At the rev-vdW-DF2 level, the reaction TiBr* → Ti* + Br* on Al-terminated Al3Ti(110) precovered with 5.7 Al(CH3) per nm² (1.4 nm² cell) (remark: the layer has a lower arrangement that the search missed; the barrier may be too high, as the path starts above the reactants' lowest state; the saddle has no imaginary mode on a rigid slab; counts from the reactant's rearranged layer; the top may be too high, as its layer is in a higher form than the reactant's; the search may have missed a lower arrangement of the layer) shows a titanium-bromine distance in the activated complex (bond being broken) of 3.40 Å and a ΔE_ZPE‡ for the forward reaction of -0.01 eV.